Simulation summary

DFT (r2SCAN) gives ThGe (space group Fm-3m) a phonon-limited resistivity at 300 K along the best direction in r2SCAN of 37.28 μΩ cm, a ratio of the highest to the lowest resistivity by direction in r2SCAN of 1, a phonon-limited resistivity at 77 K by Ziman's formula in r2SCAN of 6.06 μΩ cm, a rise of the phonon-limited resistivity with temperature at 300 K in r2SCAN of 0.36 % per K, a Drude lifetime of the electrons at 300 K of 55.7 fs and a plasma energy in r2SCAN of 1.54 eV.
Boltzmann equation in r²SCAN predicts that AgCs₃Si₄ (space group Pmmn, no. 59) (temperature: 300) has a mean lattice thermal conductivity at 300 K by the Boltzmann equation in r2SCAN of 0.55 W/(m K).
r²SCAN+U+rVV10 gives manganese(III) bromide (space group R3, no. 146) a largest atomic moment of 4.45 μB, a magnetisation of 0.42 T and a lead of parallel spins over the best other order of 17 meV per magnetic atom.
r²SCAN+rVV10 predicts that NO₂PrTi (space group P2₁2₁2₁, no. 19) has a lowest optical vibration of 89 cm⁻¹, a highest vibration at Γ, with the longitudinal shift of 908 cm⁻¹, a total width of the hyperbolic ranges of 466 cm⁻¹ and a lowest polar vibration of 109 cm⁻¹.
r²SCAN+rVV10 gives Ca4PBr5 (space group C2/m) a density of 3.28 g/cm³, an energy above competing phases of 3 meV/atom and a cohesive energy of 4.11 eV/atom.
DFT (r2SCAN) gives LaRh₂Si₂ (space group I4/mmm, no. 139) a lowest plasma frequency of any direction of 3.45 eV, a highest plasma frequency of any direction of 5.07 eV, a root-mean-square Fermi velocity of 4.69 10⁵ m/s, a resistivity times mean free path of 15.8 10⁻¹⁶ Ω m², a resistivity times mean free path, along the best axis of 11.0 10⁻¹⁶ Ω m² and a resistivity times mean free path, along the worst axis of 20.3 10⁻¹⁶ Ω m².
DFT (r2SCAN) predicts that Ca₃Ga₂O₈Ti (space group Pc, no. 7) has a density of 4.37 g/cm³, an energy above competing phases of 14 meV/atom and a cohesive energy of 5.73 eV/atom.
hybrid DFT (HSE06) gives RbCO2Cl (space group C2/m) a volume of 27.8 Å³ per atom.
r²SCAN+rVV10 gives gallium monosulfide (space group R3̄m, no. 166) a density of 3.91 g/cm³, an energy above competing phases of 6 meV/atom and a cohesive energy of 3.82 eV/atom. When GaS (hexagonal, P63/mmc) is measured, the density is 3.75 g/cm³.
r²SCAN with independent particles and HSE06's gap, at 589 nm gives Hg3SnF6 (space group Pa-3) a birefringence at 589 nm, if that lies below the direct gap of 0.000.
hybrid DFT (HSE06) gives SrCaIBr3 (space group P21/c) a calculated band gap of 5.06 eV.
DD-r²SCANH with spin-orbit coupling gives AgC₂O₂ (space group C2/m, no. 12) an excess of the least direct gap over the band gap by DD-r2SCANH of 0.40 eV.
PBEsol, for the best-conducting or the mean polarisation gives Ir₂LaSi₂ (space group I4/mmm, no. 139) (wavelength: 633, thickness: 10) an energy of the lowest plasmon for the best-conducting or the mean polarisation of 15.54 eV.
DFT (r2SCAN) gives LiLuO2 (space group I41/amd) a density of 7.50 g/cm³, an energy above competing phases of 7 meV/atom and a cohesive energy of 6.07 eV/atom.
PBEsol with the coupling to phonons predicts that dicopper antimonide (space group P4/nmm, no. 129) has a Sommerfeld coefficient γ of 2.71 mJ/(mol K²).
DFT (r2SCAN) predicts that PtSiV (space group Pnma, no. 62) has a density of 10.53 g/cm³, an energy above competing phases of -97 meV/atom and a cohesive energy of 5.79 eV/atom.
r²SCAN+rVV10 gives AsCsLi₂ (space group Pmmn, no. 59) a volume of 26.4 Å³ per atom.
r²SCAN, from the optical spectrum gives CaGe₄LuNi₂ (space group Amm2, no. 38) a plasma energy of the free electrons of 4.85 eV.
r²SCAN+rVV10 predicts that Co3Te4 (space group C2/m) has a net moment of 0.00 μB per atom.
DD-r²SCANH with spin-orbit coupling predicts that Br₃Cu₂Li (space group Imm2, no. 44) has a calculated band gap of 3.90 eV.
DFT (r2SCAN) predicts that KSbSr (space group P4/nmm, no. 129) has an energy of formation of -0.92 eV per atom.
DFT (r2SCAN) gives rubidium tetrahydridoborate (space group P4₂/nmc, no. 137) a net moment of 0.00 μB per atom.
DFT (r2SCAN) gives aluminum orthoarsenate (space group Cmmm, no. 65) an energy of formation of -2.17 eV per atom. In experiments on AlAsO4 (P3121), the formation enthalpy is -1431.1 kJ/mol (298.15 K).
r²SCAN+D3 predicts that H₂I₂Lu₂O (space group P3m1, no. 156) has an energy of formation of -1.80 eV per atom.